{"compound": "Si vacancy near the SiO2/4H-SiC interface on the polar faces (model 3)", "system": "0.6 Å into the 4H-SiC from interface 1, the Si face, (0001), of 4H-SiC against SiO2, at a site bonded to 3 C + 1 O", "method": "HISS", "remark": "one site in one model; the defect moves or rebonds away from this site; includes a wider rearrangement of the stack; its rebonding leaves an atom further out short of a bond; a broken-symmetry spin state; the same calculation in HSE06 missed its lab check", "Fermi level above the 4H-SiC VBM at which charge states +2 and +1 have equal formation energy [eV]": 1.34, "Fermi level above the 4H-SiC VBM at which charge states +1 and 0 have equal formation energy [eV]": 2.29}
{"compound": "P-for-Si substitution at a Si dangling bond with three C back-bonds near the Al2O3/4H-SiC(0001) interface", "system": "0.9 Å into the 4H-SiC from interface 1, the Si face, (0001), of 4H-SiC against Al2O3", "method": "HSE06", "remark": "one site in one model; one charge is only metastable; this method missed its lab check", "Fermi level above the 4H-SiC VBM at which charge states +2 and +1 have equal formation energy [eV]": -0.05, "Fermi level above the 4H-SiC VBM at which charge states 0 and -1 have equal formation energy [eV]": 4.05, "Fermi level above the 4H-SiC VBM at which charge states 0 and -2 have equal formation energy [eV]": 3.76, "Fermi level above the 4H-SiC VBM at which charge states -1 and -2 have equal formation energy [eV]": 3.48}